* rhombohedral Y-Zn compound Y₂Zn₁₇ (R3̄m, rhombohedral), Ni-on-Zn substitution (14-fold site), Ni doping level: 5.88%: r2SCAN density of states N(E) averaged over approximately E_F ± 0.4 eV 0.340 states/eV per atom
* hexagonal titanium sulfide Ti₃S₄ (P6₃/m, hexagonal): PBEsol density of states N(E) averaged over approximately E_F ± 0.4 eV 0.459 states/eV per atom
* monoclinic ordered Zr₀.₅Ti₀.₅Si (P2₁/m, monoclinic): PBEsol density of states N(E) averaged over approximately E_F ± 0.4 eV 0.371 states/eV per atom, Hill shear modulus 98.95 GPa, Young's modulus (Voigt–Reuss–Hill average) 243.9 GPa, Hill-averaged Poisson ratio 0.233
* CaPd2Ge2 (I4/mmm), Pb substituting for Ge, 1 in 10: optB88-vdW density of states N(E) averaged over approximately E_F ± 0.4 eV 0.464 states/eV per atom
* trigonal iridium zinc silicide Ir₂ZnSi₂ (P3̄m1, trigonal), neutral Ir monovacancy, 30-atom host supercell: PBE density of states N(E) averaged over approximately E_F ± 0.4 eV 0.349 states/eV per atom
* trigonal ordered Sn₀.₅Ge₀.₂₅Si₀.₂₅ (P3m1, trigonal), In-on-Sn substitution (next to 4 Ge), 1 of 16 replaced: r2SCAN density of states N(E) averaged over approximately E_F ± 0.4 eV 0.113 states/eV per atom
* triclinic W-Al compound WAl₄ (P1, triclinic), Si-on-Al substitution (site 7 of 7), 1 of 24 replaced: vdW-DF-cx (remark: doubtful) density of states N(E) averaged over approximately E_F ± 0.4 eV 0.238 states/eV per atom
* rhombohedral aluminum carbide Al₄C (R3̄m, rhombohedral): PBE+D3 density of states N(E) averaged over approximately E_F ± 0.4 eV 0.202 states/eV per atom
* K2ZrWO6 (P4/mmm), Ge substituting for Zr, 1 in 4: PBEsol (remark: doubtful) density of states N(E) averaged over approximately E_F ± 0.4 eV 0.078 states/eV per atom
* tetragonal ordered Sn₀.₂₅Ge₀.₇₅ (P4̄m2, tetragonal), neutral Ge on the Sn site, 32-atom host supercell: PBEsol density of states N(E) averaged over approximately E_F ± 0.4 eV 0.070 states/eV per atom
* monoclinic hafnium zirconium carbide Hf₂ZrC₃ (P2/m, monoclinic), B-on-C substitution (site 1 of 4), B doping level: 16.7%: PBE density of states N(E) averaged over approximately E_F ± 0.4 eV 0.222 states/eV per atom
* Hf2TaGe4Si2 (C222): PBE density of states N(E) averaged over approximately E_F ± 0.4 eV 0.277 states/eV per atom
* tetragonal barium ruthenium phosphide BaRu₂P₂ (I4/mmm, tetragonal), neutral B at an interstitial site, 25-atom host supercell: PBEsol density of states N(E) averaged over approximately E_F ± 0.4 eV 0.368 states/eV per atom
* tetragonal ordered Sn₀.₁₂₅Si₀.₂₅Ge₀.₆₂₅ (P4̄2m, tetragonal): PBE density of states N(E) averaged over approximately E_F ± 0.4 eV 0.048 states/eV per atom, mixing energy relative to Si₃Ge₅ and Sn₃Ge₅ in the P4̄3m structure 28.89 meV/atom
* CuPt-ordered GaAs₀.₅Sb₀.₅, neutral Sb monovacancy, 52-atom host supercell: r2SCAN density of states N(E) averaged over approximately E_F ± 0.4 eV 0.086 states/eV per atom
* trigonal ordered NbWS₃.₅Se₀.₅ (P3m1, trigonal), neutral S monovacancy (site 4 of 7), 36-atom host supercell: GFN1-xTB (tight binding) (remark: doubtful: the average over energy may be far from the value at the Fermi level itself, and can even change the other way) density of states N(E) averaged over approximately E_F ± 0.4 eV 0.546 states/eV per atom
* trigonal In₃P₂As (P3̄m1, trigonal), neutral In monovacancy (next to 3 As and 3 P), 24-atom host supercell: LAK (remark: doubtful) density of states N(E) averaged over approximately E_F ± 0.4 eV 0.499 states/eV per atom
* rhombohedral ordered In₀.₅Ga₀.₅Sb (R3m, rhombohedral): PBE (remark: doubtful) density of states N(E) averaged over approximately E_F ± 0.4 eV 0.051 states/eV per atom
* trigonal WVS₂Se₂ (P3m1, trigonal): r2SCAN density of states N(E) averaged over approximately E_F ± 0.4 eV 0.186 states/eV per atom, spin polarisation near the Fermi level -44.10 %, largest single-site spin moment (m_max) 0.992 μ_B
* rock-salt TaC, Cl-on-C substitution, 1 of 16 replaced: PBE density of states N(E) averaged over approximately E_F ± 0.4 eV 0.302 states/eV per atom
* MnGa4 (Im-3m), neutral Ga vacancy, 30-atom cell: optB88-vdW density of states N(E) averaged over approximately E_F ± 0.4 eV 0.309 states/eV per atom, total spin magnetic moment of the cell 0.000 μ_B, largest single-site spin moment (m_max) 0.913 μ_B
* trigonal ordered HfS₀.₅SeTe₀.₅ (P3m1, trigonal): r²SCAN+D3(BJ) (remark: doubtful) density of states N(E) averaged over approximately E_F ± 0.4 eV 0.117 states/eV per atom
* hexagonal BiTaN₂S (P6̄m2, hexagonal), Cd-on-Bi substitution, 1 of 6 replaced: LDA density of states N(E) averaged over approximately E_F ± 0.4 eV 0.233 states/eV per atom
* orthorhombic ordered Sr₀.₅Ca₀.₅RuO₃ (Amm2, orthorhombic): PBE density of states N(E) averaged over approximately E_F ± 0.4 eV 0.672 states/eV per atom
* trigonal tin germanide SnGe₂ (P3m1, trigonal), Sb-on-Sn substitution (site 2 of 2), 1 of 8 replaced: r2SCAN density of states N(E) averaged over approximately E_F ± 0.4 eV 0.134 states/eV per atom
* orthorhombic SeS₃ (Cmc2₁, orthorhombic): rev-vdW-DF2 density of states N(E) averaged over approximately E_F ± 0.4 eV 0.468 states/eV per atom
* monoclinic titanium niobium tantalum carbide TiNb₂TaC₄ (P2/m, monoclinic): rev-vdW-DF2 density of states N(E) averaged over approximately E_F ± 0.4 eV 0.342 states/eV per atom
* δ1-MoN: PBEsol density of states N(E) averaged over approximately E_F ± 0.4 eV 0.541 states/eV per atom
* TaMoS3Se (P3m1): r²SCAN+D3(BJ) (remark: doubtful) density of states N(E) averaged over approximately E_F ± 0.4 eV 0.334 states/eV per atom
* tetragonal tantalum hafnium carbide Ta₃Hf₂C₅ (I4/mmm, tetragonal), O-on-C substitution (next to 6 Ta), O doping level: 4%: r2SCAN density of states N(E) averaged over approximately E_F ± 0.4 eV 0.245 states/eV per atom
* monoclinic NbWSe₂S₂ (Pm, monoclinic): GFN1-xTB (tight binding) density of states N(E) averaged over approximately E_F ± 0.4 eV 0.547 states/eV per atom, mixing energy relative to NbWS₄ and NbWSe₄ in the Pm structure -26.65 meV/atom
* TiNbB2 (Amm2), neutral B interstitial, 28-atom cell: rev-vdW-DF2 density of states N(E) averaged over approximately E_F ± 0.4 eV 0.363 states/eV per atom